{"formula": "Co3Zn", "sg": "P-6m2", "xc": "DFT-r2SCAN", "mean atomic volume [A^3/atom]": 11.3}